DFT results

Compound & Symmetry & Case & Method & Remark & Result \\
\hline
c-boron nitride & - & Si$_\text{N}$ defect & DD-RSH-CAM & this charge state isn't settled & nearest-neighbour Si–B distance, charge state 0 1.79 Å; distance of the Si atom from the lattice site, charge 0 0.05 Å; nearest-neighbour Si–B distance, charge state -1 1.79 Å; distance of the Si atom from the lattice site, charge -1 0.00 Å \\
monoclinic B$_{4}$C (boron carbide) & Cm, No. 8 & Si$_\text{C}$ defect, Wyckoff 2a site, 6-fold coordinated by B, mean neighbour distance 1.74 Å & r2SCAN & - & nearest-neighbour Si–B distance, charge state 0 1.81 Å; distance of the Si atom from the lattice site, charge 0 0.17 Å \\